Computed values

GGA-PBEsol gives randomly placed Ag atoms on Co sites in CoSi2 in Fm-3m (5.8 per 100 lattice sites, or 17% of the Co sites) a typical Ag–Ag nearest-neighbor distance of 3.78 Å, a typical interatomic distance from silver to the closest cobalt atom of 3.78 Å, a typical interatomic distance from silver to the closest silicon atom of 2.47 Å, a typical Co–Co nearest-neighbor distance of 3.76 Å, a typical interatomic distance from cobalt to the closest silicon atom of 2.26 Å and a typical Si–Si nearest-neighbor distance of 2.57 Å.

GGA-PBEsol predicts that a random distribution of Ag on the Ta sublattice of Ta in Im-3m (12.0 for every 100 atomic sites of the perfect crystal) has a typical Ag–Ag nearest-neighbor distance of 3.12 Å, a typical interatomic distance from silver to the closest tantalum atom of 2.83 Å and a typical Ta–Ta nearest-neighbor distance of 2.78 Å.